Computed values

Within r²SCAN+D3(BJ), YScAlN<sub>3</sub> (Cm, no. 8) (remark: doubtful: it includes the strain energy of another functional's geometry) is found to have an energy of mixing from Sc2AlN3 and Y2AlN3 in the C2/m structure of 50.25 meV/atom.